Computed values

With LDA on r²SCAN+rVV10 geometries, we obtain for an unsupported (001) nanosheet comprising 2 cationic layers of orthorhombic Pca21-HfO₂ (polar axis along c, 2 H₂O adsorbed on each surface per 26 Å² cell) (remark: not checked against measurements; includes the effect of the field from its faces' net charge; it may have no barrier to the lower form; only metastable) a surface excess energy per unit area relative to the parent crystal and gaseous H₂O at 0 K, averaged over both sides of -0.470 J m⁻² and an energy with respect to the bulk monoclinic (P21/c) phase and isolated H₂O at 0 K of -335.8 meV per cation.
Calculations on an O dangling bond (backed by one Si) with added H near the interface of SiO2 on Si(111) (model 2) (0.7 Å deep in a-SiO₂, measured from interface 2) with HISS (remark: one site in one model; shallow levels aren't counted; a lower structure may be missing) yield a q for all E_F within the Si band gap of 0.00 e.
With r2SCAN, we obtain for an additional B atom in a-Ti₃₇Al₂₇C₃₆ (in one cell, at the highest saddle of the easiest endless path, with nearby atoms Al 2.06, Al 2.10, Ti 2.20, Al 2.31 Å away, without zero-point energy) (remark: not checked against measurements; a most stable site has a host atom moved to another place, and a lower one may have been missed; for H in metallic glasses such barriers are mostly above the measured ones; a learned potential made the glass) an activation energy of the diffusion coefficient of 2.42 eV.
Calculations on the gas-phase abstraction MoH2(EtCp)2 + CH3 → MoH2(cyclo[C(CHCH3)CHCHCHCH])(EtCp) + CH4 with ωB97M-V//ωB97X-D3(BJ) yield an Eckart tunneling coefficient of the highest-lying transition state at 100 °C of 9.3, an Eckart tunneling coefficient of the highest-lying transition state at 200 °C of 3.7, an Eckart tunneling coefficient of the highest-lying transition state at 300 °C of 2.4 and an Eckart tunneling coefficient of the highest-lying transition state at 400 °C of 1.9.
With RPBE//rev-vdW-DF2, we obtain for Ni(Me-amd)2 adsorbed on Al/Ni-terminated NiAl(110) precovered with 5.5 C2H5 per nm² (1.64 nm² cell, Me-amd: N,N'-dimethylacetamidinate) (remark: a rough estimate, and no saddle) an energy barrier for the molecule to penetrate the adlayer, relative to the gas phase of 4.43 eV.
With RPBE on r²SCAN geometries, we obtain for Pd solute in Ta₂C (space group P3̄m1, trigonal) (rich limits from the elemental reference phases or the onset of spontaneous vacancy formation, neglecting secondary compound phases) (remark: not checked against measurements) an equilibrium E_a for interstitial diffusion from the ground-state site, Ta-rich of 6.34 eV and an equilibrium E_a for interstitial diffusion from the ground-state site, C-rich of 7.33 eV.
With ωB97M-V//ωB97X-D3(BJ), we obtain for gaseous YCl2(OtBu) (name: (tert-butoxo)dichloroyttrium) an O 2p character of the vertically ionized orbital of 58 %, a C 2p character of the vertically ionized orbital of 24 %, a Cl 3p character of the vertically ionized orbital of 7 % and an rms radius of the hole orbital for vertical ionization of 1.8 Å.
Calculations on the Zn_Ga–Hf_Ga pair in beta-Ga₂O₃ (space group C2/m, monoclinic) (charge +1, spin 1/2, on the Ga site with 4 O at a mean 1.84 Å and the Ga site with 6 O at a mean 2.00 Å, about C1 symmetry, nucleus: Hf with 6 O at 1.97 to 2.18 Å, part of the defect, 4.7 Å from the atom with the most spin) with PBEsol on HSE06 geometries (remark: the isotropic part lacks core polarization) yield a Hf-177 isotropic HFCC of -0.23 MHz and a dipolar ¹⁷⁷Hf hyperfine coupling constant T (A∥ = a_iso + 2T) of 0.14 MHz.
Calculations on initially bare ZrN(100), after adsorbing 28.6 F per nm² (0.84 nm² cell) with r²SCAN+rVV10 (remark: a rebuilt layer, which a real surface needn't reach; from a provisional projection; its electronic state is in doubt; the slab may be too thin) yield an initial mean ICOHP of intact Zr–N backbonds, surface Zr later bonded to 1 added F of -3.19 eV and an ICOHP_avg,after of retained Zr–N back bonds for surface Zr coordinated by 1 added F of -3.50 eV.
With r²SCAN ΔSCF on r²SCAN+rVV10 geometries, we obtain for a Cl atom (bonded to Hf; one of 2 alike) of intact adsorbed HfCl4 on bare In₀.₅Ga₀.₅As (110) substrate (0.69 nm⁻² coverage) (remark: its lab check passed, but had no case like this; the alloy is an ordered stand-in) a Cl 2p3/2 core-level binding energy (CLBE, from the surface's pre-adsorption vacuum level, aligned to one measured peak) of 203.60 eV.
With r²SCAN on HSE06 geometries, we obtain for the V_O–Hf_La pair in A-La₂O₃ (charge -3, spin 1, on the O site with 4 La at a mean 2.39 Å, about Cs symmetry, nucleus: O with 1 Hf at 2.04 Å and 4 La at 2.36 to 3.16 Å, 4.58 Å from the atom with the most spin, mean of 2 alike) (remark: the ground state is unsure; in a test radical the isotropic part was over 25% off the all-electron value) an isotropic hyperfine parameter a for ¹⁷O of -2.04 MHz and an anisotropic ¹⁷O hyperfine coupling constant b (A∥ = a + 2b) of -1.32 MHz.
Calculations on AlCl2 adsorbed on Al-terminated D023-ZrAl3(110) with rev-vdW-DF2 yield a total net Bader charge summed over the adsorbate atoms of -0.70 e, a ΔΦ (after minus before adsorption) at one adsorbate per 1.47 nm² of 0.35 eV and a highest-frequency harmonic mode of the adsorbate of 462 1/cm.
Calculations on vacancy-mediated Bi diffusion in TiSi (space group Pnma, orthorhombic) (Si-site substitution plus Si vacancy, b < c < a cell convention) with r2SCAN (remark: this method missed its lab check; an upper bound) yield an activation energy of diffusion at a fixed vacancy concentration of 2.44 eV.
Calculations on the transition state of the gas-phase ligand metathesis of WH₃(O)F with SiH₄ yielding WH₄(O) and SiH₃F (singlet pathway) with ωB97X-V yield a breaking W–F bond length of 2.10 Å, a breaking-bond W-F MBO of 0.39, a breaking Si–H bond length of 1.74 Å, a breaking-bond Si-H MBO of 0.45, a bond-forming W···H distance of 1.83 Å and a Mayer bond order of the developing tungsten–hydrogen bond of 0.49.
With r2SCAN, we obtain for an In atom (bonded to 6 O; to 5 O without the defect; 2.99 Å from the defect) at interstitial H (charge +1; as a hydroxyl; nearest metals Zn at 2.5 Å, In at 2.8 Å, In at 2.9 Å, In at 3.0 Å and In at 3.0 Å) in amorphous In-Ga-Zn-O (In:Ga:Zn = 10:1:1) (remark: not checked against measurements; a learned potential made the glass; the structure isn't a minimum in HSE06; includes a lasting rearrangement of the glass; without the cell's charged background, about 0.2 eV higher per unit of positive charge; with the core hole its sign may differ) an In 1s binding energy shift in the initial-state approximation, relative to the In mean in the pristine film of -0.18 eV and a defect-induced initial-state shift in the In 1s binding energy of the same atom of 0.14 eV.
With r²SCAN ΔSCF on r²SCAN+rVV10 geometries, we obtain for a C atom (in C6H18N3Zr; bonded to 3 H and N; one of 6 alike) of the adsorbed product of the step Zr(NMe2)4 → Zr(NMe2)3* + NMe2* on bare TiN(100) (coverage 0.86 per nm²) (remark: not checked against measurements; the program warned about the relaxation's electronic state; the product may have lower forms; the hole is probably overscreened in this small cell) a core-level C 1s binding-energy shift (relative to C bonded to 3 H and N in gaseous Zr(NMe2)4, a mean over 8 such atoms, after adding the adsorbate-free surface's work function) of -1.57 eV and a final-state (screening) part of the C 1s shift (relative to C bonded to 3 H and N in gaseous Zr(NMe2)4, a mean over 8 such atoms, after adding the adsorbate-free surface's work function) of -2.04 eV.